Computed values

| Crystal | Case | Functional | Remark | C_Q (e²qQ/h) of ²H [MHz] | Quadrupole asymmetry parameter η |
|---|---|---|---|---|---|
| amorphous InGaZnO4 of low density (5.53 g/cm³) | H atom (of a hydroxyl; nearest O at 0.962 and 2.29 Å; its O has Ga at 1.84 Å (which has 5 O), Zn at 1.95 Å (4 O)) at interstitial H (charge -1; as a hydroxyl; nearest metals Ga at 2.4 Å, Zn at 2.5 Å, Ga at 2.7 Å, In at 2.9 Å and Zn at 3.0 Å) | HSE06 on r2SCAN geometries | such values missed their lab check, which had only other elements; a learned potential made the glass; metals trap two of the electrons, and in HSE06 such forms are almost never as stable as charge +1; includes a lasting rearrangement of the glass | 0.309 | 0.06 |